Within HSE06 on r²SCAN geometries, a Ga atom (bonded to 4 O; 3.84 Å from the defect) at interstitial H (charge -1; as H on metal; nearest metals Ga at 1.7 Å, Zn at 1.8 Å, Zn at 2.1 Å, Zn at 3.3 Å and Ga at 3.7 Å) in amorphous InGaZnO4 of low density (5.53 g/cm³) (remark: such values missed their lab check; a learned potential made the glass; usually not the lowest form at this charge; includes a lasting rearrangement of the glass) is found to have a C_Q(⁷¹Ga) of 21.5 MHz.